With r2SCAN+rVV10, we obtain for KYS2 (space group No. 166) a mean vibrational wavenumber of the K sublattice of 131 1/cm, a mean vibrational wavenumber of the Y sublattice of 149 1/cm and a mean vibrational wavenumber of the S sublattice of 222 1/cm.
Calculations on electrons in RbZn(HSeO3)2Br (space group P2/c) with HSE06 + spin-orbit coupling yield a maximum PF/τ at 300 K of 4.3 ×10¹⁰ W/(m K² s), a maximum PF/τ at 600 K of 12 ×10¹⁰ W/(m K² s) and a maximum PF/τ at 900 K of 18 ×10¹⁰ W/(m K² s).